DFT results

AlN (aluminium nitride), H–Ti complex (Hᵢ–Ti_Al), charge -1, spin 1/2, about Cs symmetry, nucleus: N with 3 Al at 1.85 to 1.86 Å and 1 Ti at 2.13 Å, 2.13 Å from the atom with the most spin | HSE06 | isotropic ¹⁴N hyperfine coupling a: -2.22 MHz | axial ¹⁴N hyperfine coupling b (A∥ = a + 2b): 0.95 MHz | quadrupole coupling eQVzz/h of ¹⁴N: -0.53 MHz | field-gradient asymmetry η: 0.69 | net spin on the atom (in its Voronoi cell): 0.025 electrons | net s spin on the atom (in its PAW sphere): -0.001 electrons
GaN (gallium(III) nitride), vacancy–Sn complex (V_Ga–Sn_Ga), charge 0, spin 1, about Cs symmetry, nucleus: N with 3 Ga at 1.92 to 1.93 Å, with the most spin, mean of 2 alike | DD-PBE0 on HSE06 geometries | isotropic ¹⁴N hyperfine coupling a: 17.0 MHz | axial ¹⁴N hyperfine coupling b (A∥ = a + 2b): 19.0 MHz | quadrupole coupling eQVzz/h of ¹⁴N: 4.05 MHz | net spin on the atom (in its Voronoi cell): 0.834 electrons